First-principles data

* amorphous SiO2 with 4.1 OH per nm², band of the antisymmetric C-H stretch of CH2 bonded to C and N (mixed with the antisymmetric C-H stretch of CH3 bonded to N; one mode per cell) at the reacting site after the step (O)2Hf(NEtMe)2* + H2O → (O)2Hf(NEtMe)(OH)* + HNEtMe (earlier: Hf(NEtMe)4 binds at O-H and loses NEtMe as HNEtMe, then the grafted group loses NEtMe as HNEtMe to another O-H), 1.5 nm² cell: DFT (PBEsol) (remark: such values missed their lab check in r2SCAN+rVV10; one small patch, and a learned potential made the glass; the product may have lower forms) wave number (harmonic) 2954 cm-1